Computed values

Q: What does the Boltzmann equation for a metal (on r²SCAN's electron-phonon coupling, with PBEsol's spin-orbit correction) give for OsPtAl2 (P4/mmm, no. 123) (spin-orbit: if heavy)?
A: The intrinsic (phonon-limited) resistivity ρ_e-ph at room temperature (r²SCAN plus SOC correction, if any) is 4.06 μΩ cm, the phonon-limited resistivity at room temperature along the most conductive direction (r2SCAN, with any spin-orbit correction) is 3.92 μΩ cm, the maximum-to-minimum directional resistivity ratio from r2SCAN with any spin-orbit coupling correction is 1.11, the conduction-electron mean free path at room temperature calculated with r2SCAN plus any correction for spin-orbit interaction is 57.4 nm, the Drude scattering time τ at room temperature is 54.5 fs and the r2SCAN square-wire resistivity ρ (w = 8 nm, T = 300 K, any SOC correction included) is 21.5 μΩ cm.